Computed values

compound	symmetry	system	theory	phonon frequency at which cumulative κ_lat reaches 50% of the total [cm-1]	phonon frequency at which cumulative κ_lat reaches 90% of the total [cm-1]
orthorhombic B3BiO6	Pca2_1	at 600 K	r2SCAN	158	628